First-principles data

free-standing La2O3 (0001) thin film of 6 cation layers (hexagonal, P-3m1), 1 yttrium in place of lanthanum per 53 Å² cell, outermost cation layer, clean surfaces, 2×2, Miller indices from a 3.9×3.9×6.1 Å cell | LDA on r2SCAN+rVV10 geometries (remark: not checked against measurements) | solution energy (taking up bixbyite Y2O3 and giving off hexagonal La2O3) 0.676 eV per Y | doping-induced shift of the dopant-side vacuum level relative to the far-side vacuum level -0.12 eV
interstitial H near the interface of Al2SiO5 on GaN(0001), 3.3 Å into the amorphous Al2SiO5 from interface 2, the N face, (000-1), of GaN against Al2SiO5, bonded to 1 O at charge +1, bonded to 2 Al at charge -1 | HSE06 hybrid DFT (remark: one site in one model; a metastable level; includes a wider rearrangement of the stack; not converged with the cell's size; this method missed its lab check; includes rebonding) | 1D configuration coordinate offset ΔQ, charge states 0/-1 16.9 amu^½ Å
pristine Mo(110), S atom (bonded to 4 Mo of the surface) of adsorbed atomic S, θ = 0.89 nm⁻² | RPBE ΔSCF on r2SCAN+rVV10 geometries | S 2p3/2 binding energy (referenced to the Fermi level, calibrated to one measured line) 161.71 eV
elementary step CHCHCHCHC* + O* → CCHCHCHC* + OH* on Pt(111) | rev-vdW-DF2 (remark: this method missed its lab check) | ΔE‡ from the separately adsorbed reactants 1.31 eV
amorphous GeO2, one N2 molecule, at one cell's bottleneck, in a ring of 7 Ge and 7 O atoms, centred 2.2 Å from the nearest atom of the undisturbed glass, closest contact N to O 2.55 Å | rev-vdW-DF2 on r2SCAN+rVV10 geometries (remark: not checked against measurements; a learned potential made the glass) | E_TS − E_gas for permeation (TS: highest point of the easiest path through the glass, gas: free-gas reference state) 0.75 eV | migration barrier from the lowest-energy site to the highest saddle point on the most favorable path through the glass 0.94 eV
ordered Hf0.5Zr0.5O2 (Pc), (Ga_Hf + Ta_Hf) complex, polar orthorhombic phase, Hf and Zr in alternate (001) planes, charge -1, spin 1/2, about C1 symmetry, nucleus: Zr with 7 O at 2.03 to 2.29 Å, 3.44 Å from the atom with the most spin | PBEsol on HSE06 geometries (remark: not checked against measurements) | ⁹¹Zr quadrupole coupling constant C_Q -25.5 MHz
Al3Sc (Pm-3m), randomly placed Sb atoms on Al sites, 2.9 per 100 lattice sites, or 4% of the Al sites, atoms at rest, averaged over directions | r2SCAN + Kubo-Greenwood on PBEsol geometries (remark: the extrapolation to zero broadening is over 20% unsure) | residual (zero-temperature) resistivity 8.4 micro-ohm cm | residual electrical resistivity normalized by defect concentration 2.9 μΩ cm per % of sites
(10-14)-oriented NiCl2 surface, ligand transfer Cl* + Ga(CH3)3 → CH3* + GaCl(CH3)2, which hands CH3 to a top Ni atom (originally bonded to 5 Cl), lateral cell area of 1.44 nm² | RPBE//r2SCAN+rVV10 (remark: r2SCAN+rVV10 missed its lab check on barriers; a higher saddle may lie on the way; a lower path may exist; its electronic state is in doubt; the product has a lower form; the saddle may be that of another motion) | E_a,overall (largest rise from any state to a later one, incl. desorption) 0.89 eV